Computed values

Calculations on an ordered monolayer of the thiol C4H10S (R-SH → RS* + H*, R = butyl, H* on a surface anion) on bare rutile TiO2(110) (2.61 molecules per nm², 1 per cell) with rev-vdW-DF2 (remark: this kind of calculation missed its lab check; sensitive to the slab's thickness; such changes were mostly too negative) yield a Φ_coated − Φ_uncoated (step in E_vac at zero band bending) of -0.72 eV.
Calculations on the gas-phase reaction AsCl3 + NH3 → AsCl2(NH2) + HCl with ωB97M(2)//PBE0-D3(BJ) (remark: not checked against measurements; the barrier from the reactants' complex may be much higher) yield a H_TS − ΣH(separated reactants) at 298 K, one step of 33.5 kJ/mol.
With HSE06 ΔSCF on r2SCAN geometries, we obtain for a random atom in melt-quenched amorphous InGaZnO₄ (quench rate 270 K/ps) (defect-free) (remark: not checked against measurements; a learned potential made the glass) a 1σ width of the Zn 2p core-level shift (CLS) distribution for 16 sites of 0.29 eV.
With transition-state theory on r2SCAN+rVV10, we obtain for the reaction C7H5O* + H2 → benzaldehyde + H* at a full inhibitor layer of benzaldehyde (bound by benzaldehyde → C7H5O* + ½ H2; 2.0 per nm²) on pristine Mo(110) (1.54 nm² cell, gas at 10 Pa) (remark: this method missed its lab check on layers' densities and losses) an E_a,des of the gaseous product at 250 °C (Arrhenius) of 4.09 eV, a log10 of the attempt frequency for desorption of the volatile product in s⁻¹ at 250 °C of 19.7 and a log10 k_des (k_des in s⁻¹) for the gaseous product at 250 °C of -19.7.
Calculations on the gas-phase dissociation Hf(OMe)4(NCMe)⁻ → Hf(OMe)3(NCMe)⁻ + OCH3 (NCMe: acetonitrile) with ωB97M-V//ωB97X-D3(BJ) (remark: not checked against measurements) yield a D(0 K) of 3.98 eV.
Calculations on the etch step (*O)3SiF + CH2F2(g) → (*O)2SiF2 + *OCH2F (CH2F2 breaking the Si-O back bond) on amorphous SiO2 with 4.1 OH per nm² (at the Si that starts bonded to F at 1.58, O at 1.60, O at 1.61 and O at 1.63 Å, whose 1.63 Å bond breaks, 1.45 nm² cell) with HSE06-D3(BJ)//r2SCAN+rVV10 with a CCSD(T) cluster correction (remark: not checked against measurements; one patch of a glass that a learned potential made; one site of one small amorphous model; the reference surface relaxed to a lower form; the surface is metastable, as it has a lower form) yield an energy of adsorption before reaction (negative = favourable) of -0.37 eV and a product energy relative to the separated reactants of -1.32 eV.
Calculations on the gas-phase reaction HfCl3(OSiH3) → HfCl2(OSiH3) + Cl with PBE0-D3(BJ) (remark: not checked against measurements) yield a bond dissociation enthalpy at 298 K of 504.9 kJ/mol and a ΔS of reaction at T = 298 K and p = 1 bar of 157 J/(mol K).
Calculations on the initial uptake of (benzene)(1,3-cyclohexadiene)ruthenium with no inhibitor on bare ruthenium(0001) versus amorphous SiO₂, OH coverage 4.1 nm⁻² (precursor at 10 Pa) with transition-state theory on rev-vdW-DF2//r2SCAN+rVV10 (no better than guessing on published processes) (remark: this method missed its lab check on sticking probabilities; first steps on ideal surfaces, not a film's selectivity; one patch of a glass that a learned potential made; the limits are for a further step that takes 1 s or no time; the slab has a lower form; this approach missed its lab check on selectivity; uptake on Ru(0001) may be too high; uptake on SiO2 may be too low) yield a log10 uptake-rate ratio, Ru(0001) over SiO₂, at 150 °C (lower bound) of 2.7, a log10 uptake-rate ratio, Ru(0001) over SiO₂, at 250 °C (lower bound) of 3.2, a log10 uptake-rate ratio, Ru(0001) over SiO₂, at 350 °C (lower bound) of 3.6, an upper limit of log10 of the uptake rate on Ru(0001) over that on SiO₂ at 150 °C of 6.0, an upper limit of log10 of the uptake rate on Ru(0001) over that on SiO₂ at 250 °C of 8.6 and an upper limit of log10 of the uptake rate on Ru(0001) over that on SiO₂ at 350 °C of 10.3.
Calculations on the open step (edge ∥ [112̄]) on the (111) surface (N termination) of titanium(III) nitride (Fm3̄m) (unreconstructed, one layer high, from the vicinal (375) surface with terraces 7.4 Å wide, second lowest-energy edge termination in PBEsol at midway chemical potentials, whose least coordinated atom is N with 2 neighbours, stoichiometric, for the N atom with 4 neighbours within 2.53 Å) with DFT (PBEsol) yield an atomic shift from the bulk-truncated position perpendicular to the vicinal plane (positive toward the vacuum) of -0.18 Å and an average change from bulk in the lengths of bonds to neighboring atoms of -4.7 %.
With ωB97M-V//ωB97X-D3(BJ), we obtain for the gas-phase reaction between MoOF₄ and BH₃ yielding the addition product MoH(BH₂O)F₄ (remark: not checked against measurements; a species has a lower, rearranged form) an enthalpy change from reactants to products at 298 K of 9.5 kJ/mol, a Δ_rG(100 °C, 1 bar) of 56.8 kJ/mol, a Δ_rG(200 °C, 1 bar) of 69.9 kJ/mol, a Δ_rG(300 °C, 1 bar) of 83.0 kJ/mol and a Δ_rG(400 °C, 1 bar) of 95.9 kJ/mol.
With HSE06 ΔSCF, we obtain for a Zn atom (bonded to 4 O at 1.92 to 2.00 Å; 2.4 Å from the defect's centre; 0.4 Å into the amorphous InGaZnO4 from the interface) at an O vacancy with added 2 H (charge +2; 1.0 Å into the amorphous SiO2 from the interface) in a stack of amorphous SiO₂/amorphous InGaZnO₄ heterostructure (remark: atoms' shifts narrowly missed their lab check; one small model of the interface; includes a wider rearrangement of the stack) a defect-induced shift in the Zn 2p binding energy of the same atom of 0.64 eV.
Calculations on amorphous HfO₂ at zero adsorbate coverage (1.20 nm² cell) with r2SCAN+rVV10 (remark: one patch of a glass that a learned potential made) yield a highest occupied state of the slab relative to the vacuum level of -7.07 eV and a conduction band minimum of the slab relative to vacuum of -2.80 eV.